compound  system  functional  remark  result
slab model of the tetragonal Hf0.5Zr0.5O2 (112) surface (P42/nmc, free-standing, 8 cation layers)  indexed on a 3.6 × 3.6 × 5.2 Å cell, Hf and Zr in alternate planes, with 3 × (O replaced by NH) on each face per 37 Å² cell  one-shot HSE06 on r²SCAN+rVV10 orbitals and geometries  not checked against measurements; sensitive to the arrangement of H; the k-mesh can miss a band edge  IP (average of both sides) 5.27 eV; average electron affinity (EA) of the top and bottom surfaces 0.78 eV; theoretical Eg (counting any surface states) 4.50 eV
unsupported (001) nanosheet comprising 6 cationic layers of antipolar Pbca-ZrO2  indexed on a 10.1 × 5.3 × 5.1 Å cell, at +3% biaxial strain, bare  one-shot HSE06 on r²SCAN+rVV10 orbitals and geometries  this method missed its lab check; the k-mesh can miss a band edge  depth of the bulk valence band maximum below the average of the two surface vacuum levels 8.83 eV
Pca2_1 HfO2 (111) slab in vacuum (2 cation layers)  polar axis c, in-plane lattice relaxed, with areas as cut, bare, faces named by its polarization as cut  HSE06 on r²SCAN+rVV10 geometries  not checked against measurements; the film left that phase as it relaxed, and what it became depends on the search; the k-mesh can miss a band edge  ionisation energy of the positively polarised face 8.25 eV; E_vac − E_VBM at the negative polar surface 8.25 eV; electron affinity (EA) on the face with positive polarisation charge 2.19 eV; electron affinity χ of the negatively poled surface 2.19 eV; theoretical Eg (counting any surface states) 6.06 eV
freestanding (-111)-oriented monoclinic ZrO2 (P21/c) thin film with a thickness of 6 cation layers  bare, doped with 2 Al for Zr and 1 O vacancy per 44 Å² cell, dopants in the middle layers  one-shot HSE06 on r²SCAN+rVV10 orbitals and geometries  not checked against measurements; the doped film is only metastable; the k-mesh can miss a band edge  ionization energy of the surface with the higher vacuum level 7.62 eV; IP (surface with the lower vacuum level) 7.58 eV; depth of the conduction band minimum below the higher of the two surface vacuum levels 2.41 eV; χ (surface with lower E_vac) 2.36 eV; theoretical Eg (counting any surface states) 5.22 eV
freestanding Al2O3 thin film with (100) surfaces and 4 cation layers derived from the bulk θ structure (C2/m)  indexed on a 11.8 × 2.9 × 5.6 Å cell, bare  one-shot HSE06 on r²SCAN+rVV10 orbitals and geometries  this method missed its lab check; the k-mesh can miss a band edge  depth of the bulk valence band maximum below the average of the two surface vacuum levels 7.90 eV
4-cation-layer free-standing (100) slab of α-PbO2-structured TiO2 (Pbcn)  indexed on a 4.5 × 5.5 × 4.9 Å cell, bare  one-shot HSE06 on r²SCAN+rVV10 orbitals and geometries  this method missed its lab check; the k-mesh can miss a band edge  depth of the bulk valence band maximum below the average of the two surface vacuum levels 8.86 eV
self-standing CeO2(100) film of 6 cationic layers derived from the bulk Fm-3m fluorite structure  with 2 H2O taken up on each face per 29 Å² cell  one-shot HSE06 on r²SCAN+rVV10 orbitals and geometries  not checked against measurements; sensitive to the arrangement of H; the k-mesh can miss a band edge  IP (average of both sides) 6.88 eV